First-principles data

the silicon atom adsorbed on the Al/Co termination of CoAl(110) (1.5 silicon atoms per square nanometre, energetically most favourable site) was studied in rev-vdW-DF2 (remark: metastable, as a structure with a displaced host atom lies lower), where its h_Si above the clean-surface top atomic plane equals 1.58 Å, its minimum Si–Co interatomic distance equals 2.21 Å, its minimum Si–Al interatomic distance equals 2.66 Å and its q_Bader(Si) equals 0.04 e. The reaction Si-O + HCl → Si-Cl + H-O of one molecule with one Si-O bond in Si₂N₂O (amorphous) (at a typical Si–O–Si linkage of 145°, breaking bond 1.6 Å, target Si bonded to 3 O and 1 N, leaving O to 2 Si) was studied in PBE0-D3(BJ) on r2SCAN+rVV10 geometries (remark: the same calculation in r2SCAN+rVV10 missed its lab check on reaction energies; a learned potential made the glass; other bonds change too; the attacked bond doesn't fully break), where its overall reaction energy from the free gas molecule and guest-free glass to the product (negative if downhill) equals 1.41 eV. Within B2GP-PLYP-D3(BJ)//ωB97X-D3(BJ), the gas-phase dissociative electron attachment e⁻ + HfCp2Br → HfCp2⁻ + Br (remark: not checked against measurements) is found to have a thermochemical threshold at 0 K of 4.71 eV. Ga,Sc-codoped m-ZrO₂ (P21/c), 3.12% Ga and 3.12% Sc per cation site, compensating V_O on 1.56% of O sites (fully relaxed Zr₃₀GaScO₆₃ supercell, one special quasi-random structure) was studied in HSE06 on r2SCAN+rVV10 geometries (remark: not checked against measurements), where its energy of the highest filled state with respect to the polar Pca2_1 phase's, with the anions as the alignment reference equals -0.01 eV and its ΔE_CBM vs polar Pca21 phase (anion alignment) equals 0.09 eV. Within r2SCAN ΔSCF on r2SCAN+rVV10 geometries, an O atom (bonded to H and O) of intact adsorbed H2O2 on clean (010)-oriented NiSi surface (Pnma convention, b shorter than a and c) (coverage 0.89 × 10¹⁴ cm⁻²) (remark: not checked against measurements; the thin slab distorts; the surface is metastable, as it has a lower form; at best metastable, as a reacted form is lower) is found to have a ΔE_B(O 1s) relative to H₂O₂(g) (O bound to H and O) after adding Φ of the adsorbate-free surface of -4.40 eV, an initial-state part of the O 1s shift (relative to O bonded to H and O in gaseous H2O2, after adding the adsorbate-free surface's work function) of 1.25 eV and a final-state (screening) part of the O 1s shift (relative to O bonded to H and O in gaseous H2O2, after adding the adsorbate-free surface's work function) of -5.65 eV. Within DFT-HSE06, an interstitial O2 molecule in amorphous Ga-Zn oxide (Ga:Zn = 2:1) (at a site beside a void where it rests at charge 0 as a triplet O2 molecule, with O bonded to Zn at 2.34 Å, and O bonded to no metal) (remark: a learned potential made the glass; not checked against measurements, and a related check on crystals missed; one site in one model; includes a lasting rearrangement of the glass) is found to have an effective Hubbard correlation energy U of the defect of 0.50 eV. Slip by 1/3[2-1-10] on (0001) in Zn (P63/mmc) was studied in RPBE on r2SCAN geometries (remark: not checked against measurements), where its unstable stacking fault energy γ_usf with in-plane relaxation also allowed equals 99.6 mJ/m². The reaction O-GaMe2* + H2O → O-GaMe(OH)* + CH4 (co-reactant's ligand exchange; following O-H* + GaMe3 → O-GaMe2* + CH4; the grafted Ga is bonded to one O and one OH of the surface) on α-cristobalite SiO2(101) with 4.9 single silanols per nm² (1.63 nm² cell) was studied in transition-state theory on HSE06-D3(BJ)//r2SCAN+rVV10 (remark: r2SCAN+rVV10 missed its lab check on barriers), where its log10[k(400 °C)/s⁻¹], starting from the adsorbed state equals 3.0. An O atom (bonded to 1 In and 2 Ga; to 2 In and 2 Ga without the defect; 3.28 Å from the defect) at an O vacancy holding one H (charge -1; as H on metal; the missing O was bonded to 2 In, 1 Ga and 1 Zn; nearest metals In at 2.1 Å, Zn at 2.1 Å, Ga at 2.1 Å, In at 2.2 Å and Zn at 3.3 Å) in amorphous phase of In-Ga-Zn-O with 2:1:3 cation stoichiometry was studied in LAK on r2SCAN geometries (remark: such values missed their lab check; a learned potential made the glass; metals trap two of the electrons, and in HSE06 such forms are almost never as stable as charge +1; includes a lasting rearrangement of the glass; the sign means little, as η is near 1), where its ¹⁷O NMR quadrupolar coupling parameter C_Q equals -2.77 MHz. Site-exchange disorder in WSi₂ (tungsten disilicide) (I4/mmm, #139) (S_LRO = 0.50, versus 1 for the ordered crystal and 0 for random site occupancy) was studied in r2SCAN on PBEsol geometries (remark: the lattice partly rebuilt itself on relaxing; a cell changed shape, which a film might not allow), where its Fermi-level DOS per atom equals 0.32 states/(eV atom) and its total energy per atom referenced to the perfect lattice equals 0.458 eV atom⁻¹. Pd on Si's site in 4H-SiC (P63mc) (on the hexagonal site of Si, net spin 2 μB at charge 0 and 3 μB at charge -1) was studied in DD-r2SCAN + one-dimensional multiphonon theory with HSE06 coupling (remark: from an extrapolated curve; other routes probably dominate; such values missed their lab check badly, and real capture can be far faster), where its direct nonradiative multiphonon hole capture cross section at T = 300 K, initial charge state -1 equals 4.2e-21 cm². Within r2SCAN-D4//ωB97X-D3(BJ), gaseous TiF3(NH3)⁻ (singlet, in loosely held pieces, anion of: amminetrifluorotitanium) (remark: a ground state's spin is unsure) is found to have a singlet–triplet electronic energy gap (E_T − E_S) of 0.05 eV. Within PBE0-D3(BJ), gaseous CoCp(CO)(py) (py: pyridine) (remark: a ground state's spin is unsure) is found to have a singlet–triplet energy difference E(S) − E(T) of 2.6 kJ/mol. the polar dissociation of an isolated FeCl(CO) molecule to Fe(CO)⁺ and Cl⁻ by electron impact was studied in ωB97M-V//ωB97X-D3(BJ) (remark: not checked against measurements; unsure, as CCSD(T) disagrees), where its thermochemical threshold at 0 K equals 7.70 eV. Within r2SCAN on r2SCAN+rVV10 geometries, a free-standing ZrO₂ slab (parent phase: polar orthorhombic Pca21, orientation: (001), cation layers: 6) (polarization along c, 1 OH⁻ adsorbed on the positive surface and 1 H⁺ on the negative surface per 27 Å² cell) (remark: not checked against measurements; sensitive to the arrangement of H) is found to have an electron potential energy in vacuum outside the positive polar surface minus that outside the negative one of -0.04 eV. Within PBEsol ΔSCF on r2SCAN+rVV10 geometries, a surface Zn atom (bonded to 4 O; 2.5 Å below the adsorbate-free surface's top heavy atom) beside the adsorbed product of the step O-AlMe2* + H2O → O-AlMe(OH)* + CH4 (earlier: AlMe3 monomer binds at O-H and loses Me as CH4) on amorphous InGaZnO4 with 6.9 OH per nm² (coverage 0.86 per nm²) (remark: its lab check passed, but had no case like this; one small patch, and a learned potential made the glass; the surface is metastable, as it has a lower form; the product may have lower forms) is found to have a Zn 2p3/2 relative binding energy (substrate line set to zero) of 0.15 eV. Within r2SCAN+rVV10//rev-vdW-DF2, the reaction AlH2Cl* → AlHCl* + H* on Al-terminated RuAl(100) (remark: the same calculation in rev-vdW-DF2 missed its lab check) is found to have an E_TS − E_IS, with the adsorbed reactant as initial state of 1.28 eV and a saddle-point energy with respect to the gaseous reactant of -1.42 eV. Sn at the Σ7 (321)/[-111] symmetric tilt GB in bcc Mo (one solute per 0.93 nm² of boundary area) was studied in DFT-r2SCAN (remark: only its sign was checked against measurements), where its Rice-Wang strengthening energy per solute atom (positive = strengthening, negative = embrittling), solute left at its as-cleaved site equals -1.24 eV and its W_sep(segregated) − W_sep(clean), as-cleaved solute position equals -0.21 J m⁻². Within optB88-vdW//r2SCAN+rVV10, HfI4 adsorbed on a full inhibitor layer of butylphosphonic acid (bound by BuPO3H2 + OH* → PC4H10O3* + H2O; 3.3 per nm²) on a-HfO₂ with a surface OH coverage of 6.7 per nm² (A = 1.19 nm² per cell) (remark: not checked against measurements; one patch of a glass that a learned potential made) is found to have an adsorption energy for molecular (undissociated) adsorption, negative if favourable of -0.80 eV. The etch step *WO2Cl + *Cl → WO2Cl2(g) (the W is an adatom, and takes Cl from the terrace) on W(110) bearing 0.9 terrace Cl per nm² (surface area of 1.13 nm² per cell) was studied in RPBE//r2SCAN+rVV10 (remark: not checked against measurements), where its ΔE to the separated products equals 3.17 eV, its reaction energy with the adsorbed products as the final state equals 1.01 eV and its reaction energy of the product desorption step equals 2.16 eV. Within DFT-PBEsol, an adsorbed Pt monomer on ML 1T-HfS₂ (adsorbate–surface reactions permitted) (remark: the same calculation in r2SCAN+rVV10 missed its lab check; it reacts with the surface, and a lower structure may well be missing; the program warned about an electronic state) is found to have an energy gain on adsorption of an isolated atom, E(slab) + E(free atom) − E(adatom/slab) of 5.35 eV. N(CH₃)₂* dissociation to CH₃NCH₂* + H* on the IrAl(110) surface exposing both Al and Ir was studied in RPBE//rev-vdW-DF2 (remark: not checked against measurements), where its ΔE_r (each adsorbed species calculated separately) equals -0.44 eV. Within PBE0-D3(BJ)//ωB97X-D3(BJ), the reaction WF₄Cl(g) + e⁻ → WF₄⁻(g) + Cl(g) (remark: not checked against measurements) is found to have a thermochemical threshold at 0 K of 1.40 eV. Within r2SCAN+rVV10, the etch step (*Si)2SiF2 → the surface without it + SiF2(g) (SiF2 leaving; once the site has reacted with 1 F2) on Si(111) terminated with one F per outermost Si atom (surface area of 1.15 nm² per cell) (remark: an adsorbed atom starts beneath the surface) is found to have a Si-Si distance at the transition state (a bond that the reaction breaks, shorter of two) of 3.11 Å, a Si-Si distance at the transition state (a bond that the reaction breaks, longer of two) of 4.52 Å and a lower bound on the magnitude of the transition-state imaginary frequency of 41 cm-1. Ga-La co-doped wurtzite AlN with 8.33% Ga and 8.33% La on the cation sites (fully relaxed Al₄₀Ga₄La₄N₄₈ supercell, one special quasi-random structure) was studied in DFT-r2SCAN, where its static dielectric constant in the c-plane, strain-clamped equals 9.76 and its ε_33^S (static) equals 11.30. An O atom (bonded to 2 In and 1 Ga at 1.80 to 2.24 Å) in amorphous phase of In-Ga-Zn-O with 4:2:3 cation stoichiometry (quenched sample no. 3, free of defects) was studied in LAK on r2SCAN geometries (remark: such values missed their lab check; a learned potential made the glass), where its ¹⁷O NMR quadrupolar coupling parameter C_Q equals 4.51 MHz. the dissociation of SiI₃N(C(CH₃)(NCH₃))(CH₃)* into SiI₂N(C(CH₃)(NCH₃))(CH₃)* and I* on Si-terminated IrSi(011) (b < a < c setting) was studied in RPBE//rev-vdW-DF2, where its saddle-point energy with respect to the gaseous reactant equals 0.46 eV. threefold-coordinated Si atom bonded to two Si and one O, close to the interface of HfO₂/SiO₂ on Si(001) (0.6 Å into the Si from interface 1, the upper (001) face of Si against SiO2, total charge 0, reaction: Si• + H2S → Si-SH + H) was studied in DFT-r2SCAN (remark: one path at one site in one model; the released atom ends up bonded, not free; not checked against measurements), where its initial-state energy on the reaction path, measured from the bare neutral dangling bond and isolated H₂S equals 0.73 eV and its ΔE_FS vs. DB⁰ + H₂S(g) equals -0.33 eV. Hf(NMe2)4 adsorbed on GaN(0001), with NH2 on three in four of the top Ga atoms and NH3 on the rest (molecular adsorption, coverage 0.95 nm⁻²) was studied in r2SCAN+rVV10 (remark: not checked against measurements; the slab has an unscreened polarization field), where its adsorption energy E_ads (negative = exothermic) equals -0.75 eV. Within RPBE//rev-vdW-DF2, cleavage of hydrogen from surface-bound CH₃N(CH₂)CCH₂, with CH₂CN(CH₂)CH₂ and H both staying adsorbed, on NiSi₂(111) terminated by silicon (remark: the barrier may be too low, as DFT didn't follow the whole path) is found to have an E_TS − E_IS, with the adsorbed reactant as initial state of 1.02 eV. An O atom (bonded to 1 In and 2 Ga; 2.91 Å from the defect) at an O vacancy (charge +2; the missing O was bonded to 1 In, 1 Ga and 2 Zn; nearest metals Zn at 2.3 Å, In at 2.7 Å, Zn at 2.7 Å, Ga at 2.9 Å and Ga at 3.3 Å) in amorphous phase of In-Ga-Zn-O with 3:1:2 cation stoichiometry was studied in DFT-r2SCAN (remark: such values missed their lab check; a learned potential made the glass), where its ¹⁷O NMR quadrupolar coupling parameter C_Q equals 4.89 MHz and its EFG asymmetry parameter η equals 0.67. Within r2SCAN+rVV10//rev-vdW-DF2, the dissociation of adsorbed SiCl₃CH₃ into adsorbed CH₃ and SiCl₃ on the Si-terminated CoSi₂(111) surface (remark: the same calculation in rev-vdW-DF2 missed its lab check; a structure isn't fully relaxed) is found to have an E_TS − E_IS, with the adsorbed reactant as initial state of 2.05 eV and a saddle-point energy with respect to the gaseous reactant of 1.62 eV.